LiMgAsO₄ (#82) by GGA-PBEsol → wavenumber of the lowest-lying optical phonon at the Brillouin zone centre (negative if imaginary) 188.9 cm^-1, average electronic part of the relative permittivity 2.698, n_avg (long-wavelength limit, mean over directions) 1.643, birefringence Δn (n_e − n_o) 0.033
half-Heusler YNiBi, (001) biaxial strain, ε = -1% by PET-OMat-S+D3(BJ) (machine-learned potential) → wavenumber of the lowest-lying optical phonon at the Brillouin zone centre (negative if imaginary) 152.6 cm^-1
In₂PAs (#166) by GGA-PBEsol → wavenumber of the lowest-lying optical phonon at the Brillouin zone centre (negative if imaginary) 28.57 cm^-1
Mo₃Si₄Ge₂ (#5) by PET-OMAD-S (machine-learned potential) → wavenumber of the lowest-lying optical phonon at the Brillouin zone centre (negative if imaginary) 154.7 cm^-1
SrPbZn2O2S2 (P3m1) by rev-vdW-DF2 → wavenumber of the lowest-lying optical phonon at the Brillouin zone centre (negative if imaginary) 44.13 cm^-1
MoP (#194), (0001) biaxial strain, ε = +2% by r2SCAN meta-GGA → wavenumber of the lowest-lying optical phonon at the Brillouin zone centre (negative if imaginary) 163.2 cm^-1
BaSrAg₂Sb₂ (#164) by PET-MAD-S 1.6 (machine-learned potential) → wavenumber of the lowest-lying optical phonon at the Brillouin zone centre (negative if imaginary) 50.86 cm^-1
Ga2TeSe (P63mc), +1.6% biaxial strain in the (0001) plane by rev-vdW-DF2 → wavenumber of the lowest-lying optical phonon at the Brillouin zone centre (negative if imaginary) 22.20 cm^-1